Calculated properties

compound, case, method, isotropic hyperfine parameter a for ¹⁷O [MHz], anisotropic ¹⁷O hyperfine coupling constant b (A∥ = a + 2b) [MHz], ¹⁷O nuclear quadrupole coupling e²Qq/h [MHz], Voronoi spin population of the atom [electrons]
sapphire (aluminum(III) oxide), "La–Zr defect pair (La_Al–Zr_Al), charge 0, spin 1/2, about C3 symmetry, nucleus: O with 2 Al at 1.83 Å, 1 Zr at 2.13 Å and 1 La at 2.48 Å, 2.13 Å from the atom with the most spin, mean of 3 alike", DD-PBE0 on HSE06 geometries, -1.08, -3.59, -3.64, 0.044